Task: estimate the PBE result for a (11$\bar{2}$0)-oriented surface of yttrium orthoaluminate [R$\bar{3}$c, no. 167] (8.0 Å film).
Answer: ionization energy 6.37 eV

Q: What does PBEsol give for the (110) surface of anatase TiO2 [I41/amd] (8.0 Å film)?
A: The ionization energy is 6.96 eV.
Experiment gives TiO2 (anatase, I41/amd) an ionisation energy of 7.3 eV (valence band maximum relative to vacuum).

Task: estimate the PW91 result for the (10-10) surface of Sc2GaN3 [P-3m1] (5.5 Å film).
Answer: ionization energy 5.21 eV

Task: estimate the HSE06@PBE result for a (11$\bar{2}$0)-oriented surface of MgCd$_{2}$Te$_{3}$ [P3m1, no. 156] (4.7 Å film).
Answer: ionization energy 6.04 eV

Task: estimate the optB88-vdW result for a two-dimensional (2D) nanosheet of SnPtS$_{2}$Se$_{2}$ [Pm, no. 6] (1 layer) (remark: doubtful).
Answer: ionization energy 5.63 eV

Q: What does PBE+D3(BJ) give for a two-dimensional (2D) nanosheet of 4H-tin disulfide (3 layers)?
A: The ionization energy is 6.65 eV.
In experiments on SnS2 (P-3m1), the ionisation energy is 6.44 eV (single crystal, 300 K, slight surface contamination, possible band bending, XPS).

Task: estimate the LDA result for a (11$\bar{2}$0)-oriented surface of ZrSiC$_{2}$ [R3m, no. 160] (8.2 Å film).
Answer: ionization energy 3.94 eV

Q: What does MS2 give for the (100) surface of In2Al3As5 [Imm2] (8.3 Å film)?
A: The ionization energy is 5.46 eV.